| Formula | System | Method | Remark | Shortest bond length N-H [Å] | Longest bond length N-H [Å] | Shortest hydrogen-bond length from H to its acceptor (donated to O) [Å] | Height above the adsorbate-free surface's top heavy atom [Å] |
|---|---|---|---|---|---|---|---|
| AlN(0001) with H2O adsorbed on a quarter of the first-layer Al atoms and OH on all the others | N atom (in NH4, which has no bond to the surface; bonded to 4 H; donating 3 H bonds to O) of reacted NH3 (turned into NH4 (with H from the slab, with no bond to the surface)), coverage 1.00 per nm² | r2SCAN+rVV10 | the slab has an unscreened polarization field; the surface is metastable, as it has a lower form; other products may be lower | 1.01 | 1.08 | 1.51 | 1.7 |